HSE06 gives indium on the phosphorus site in indium(III) phosphide (InP) (charge +3, spin 1/2, about Cs symmetry, nucleus: P with 4 In at 2.49 to 2.57 Å, 4.51 Å from the atom with the most spin, mean of 2 alike) (remark: this charge is never the stable one) a spin-up minus spin-down electron count in the atom's Voronoi cell of 0.046 electrons, an integrated s spin density inside the atomic PAW sphere of 0.002 electrons, a p-orbital spin population in the atom's PAW sphere of 0.024 electrons and an integrated d spin density inside the atomic PAW sphere of 0.001 electrons.
r2SCAN+rVV10 predicts that a free-standing (100) film of 8 cation layers cut from rock salt (Fm-3m) GaN (2×2 cell, with 2 H2O taken up on each face per 36 Å² cell) (remark: not checked against measurements; it may have no barrier to the lower form; only metastable) has a magnitude of the in-plane cation–anion polar displacement at the film center of 0.031 Å and an abs. OOP polar displacement, cations vs. anions, film center of 0.000 Å.